ordered Ga0.75Al0.25Se0.625S0.375 [P3m1, #156], neutral point defect H_i, 48-atom supercell, elemental reference states
functional: PBEsol+D3
remark: doubtful: it includes the strain energy of another functional's geometry
E_form: 1.26 eV

Y2Rh3Si [R-3m, #166], neutral point defect V_Y, 24-atom supercell, elemental reference states
functional: PET-OMAD-S (machine-learned potential)
E_form: 2.38 eV

LaIrGe [P63/mmc, #194], neutral point defect Ir_Ge, 24-atom supercell, elemental reference states
functional: DFT-PBEsol
E_form: 1.15 eV

ordered CaIn0.5Ga0.5N [P4mm, #99], neutral point defect V_Ga, 24-atom supercell, elemental reference states
functional: DFT-PBEsol
remark: doubtful
E_form: 2.73 eV

Nb10Mo [C2/m], neutral Nb vacancy (site 4 of 5), 33-atom cell, Nb-rich
functional: DFT-PBEsol
E_form: 3.35 eV

ScZrPSe [R3m, #160], neutral point defect V_Se, 52-atom supercell, elemental reference states
functional: DFT-PBEsol
E_form: 4.03 eV

RuNi6Cu [P4/mmm, #123], neutral point defect V_Ru, 32-atom supercell, elemental reference states
functional: MACE-MPA-0 (machine-learned potential)
E_form: 1.13 eV

AuSnSb [P3m1, #156], neutral point defect Sn_Sb, 27-atom supercell, elemental reference states
functional: DFT-HSE06
remark: doubtful: it includes the strain energy of another functional's geometry
E_form: -0.07 eV

ordered Cd0.6Hg0.4Te [Cm, #8], neutral point defect Te_Hg (site 2 of 2), 30-atom supercell, elemental reference states
functional: PET-OMat-S+D3(BJ) (machine-learned potential)
E_form: 1.45 eV

JBW-type silicon dioxide, neutral point defect V_Si (site 2 of 2), 36-atom supercell, Si-rich conditions
functional: DFT-r2SCAN
E_form: 16.75 eV

TiMoSn [I4/mmm, #139], neutral point defect V_Sn, 30-atom supercell, elemental reference states
functional: LAK
remark: doubtful: it includes the strain energy of another functional's geometry
E_form: 1.10 eV

Sc2Pt9Zn [P4/mmm, #123], neutral point defect V_Sc, 24-atom supercell, elemental reference states
functional: DFT-PBEsol
E_form: 5.68 eV

Co4SnSb12 [Im-3, #204], neutral point defect V_Sb, 34-atom supercell, elemental reference states
functional: r2SCAN+rVV10
remark: doubtful
E_form: -1.04 eV

Pb7Se4Te3 [Immm], neutral Pb-on-Se antisite (site 2 of 2), 28-atom cell, from the pure elements
functional: DFT-PBEsol
E_form: 2.53 eV

TaW2Mo5 [I4/mmm, #139], neutral point defect W_Ta, 32-atom supercell, elemental reference states
functional: r2SCAN+SOC
E_form: 0.57 eV

RhGaSe3, neutral Se vacancy (next to 1 Ga and 3 Rh) in a sheet, 20-atom cell, from the pure elements
functional: DFT-PBEsol
E_form: 2.41 eV

BaCu [R-3m, #166], neutral point defect V_Cu, 28-atom supercell, Ba-rich conditions
functional: optPBE-vdW
remark: doubtful: it includes the strain energy of another functional's geometry
E_form: 0.34 eV

Hf6Zr2C3N5 [Cm, #8], neutral point defect Zr_Hf (site 1 of 6), 48-atom supercell, elemental reference states
functional: SOGGA
remark: doubtful: it includes the strain energy of another functional's geometry
E_form: -0.05 eV

Cd3Hg3S5Te [P3m1], neutral Cd interstitial, 36-atom cell, from the pure elements
functional: DFT-PBEsol
E_form: 0.91 eV

La2Ni2Ga [Cmmm, #65], neutral point defect V_La, 30-atom supercell, elemental reference states
functional: rev-vdW-DF2
remark: doubtful: it includes the strain energy of another functional's geometry
E_form: 3.26 eV

La10In3Sb3 [P-62m, #189], neutral point defect In_i, 32-atom supercell, elemental reference states
functional: DFT-HSE06
remark: doubtful: it includes the strain energy of another functional's geometry
E_form: -0.84 eV

TaSn3S4Se4 [P2/m, #10], neutral point defect V_Se (next to 3 Sn), 24-atom supercell, elemental reference states
functional: HSE06+D3(BJ)
remark: doubtful: it includes the strain energy of another functional's geometry
E_form: 2.27 eV

TiAgAl2 [P4mm, #99], neutral point defect V_Ag, 32-atom supercell, elemental reference states
functional: SevenNet-0 (machine-learned potential)
E_form: 0.95 eV

La2YScO6 [Pm, #6], neutral point defect V_O (site 6 of 6), 30-atom supercell, elemental reference states
functional: DFT-HSE06
remark: doubtful: it includes the strain energy of another functional's geometry
E_form: 6.35 eV

YGaAl2 [P4/mmm, #123], neutral point defect Y_i, 32-atom supercell, elemental reference states
functional: DFT-r2SCAN
E_form: 0.66 eV

Mg15Sb [P-6m2, #187], neutral point defect V_Mg (site 5 of 5), 48-atom supercell, Sb-rich conditions
functional: vdW-DF-cx
remark: doubtful: it includes the strain energy of another functional's geometry
E_form: 0.71 eV

NaSrTa2O6 [Cmmm, #65], neutral point defect V_Ta, 30-atom supercell, elemental reference states
functional: DFT-PBEsol
E_form: 9.06 eV

Cu3BiS4 [I-42m, #121], neutral point defect H_i, 32-atom supercell, elemental reference states
functional: DFT-r2SCAN
E_form: 0.18 eV

ordered Mg0.5Zn0.5Pd [I4/mmm, #139], neutral point defect Mg_Zn, 32-atom supercell, elemental reference states
functional: DFT-PBEsol
E_form: -0.14 eV

Sr2BeP2 [Cmc21, #36], neutral point defect Li_i, 30-atom supercell, elemental reference states
functional: SCAN+rVV10
remark: doubtful: it includes the strain energy of another functional's geometry
E_form: 0.07 eV

K2NaInAs2 [C2/c, #15], neutral point defect In_K, 24-atom supercell, elemental reference states
functional: MS1
remark: doubtful: it includes the strain energy of another functional's geometry
E_form: 1.43 eV

La2Ag2Sn3 [P21/m, #11], neutral point defect V_La (12-fold site), 28-atom supercell, elemental reference states
functional: DFT-r2SCAN
E_form: 3.52 eV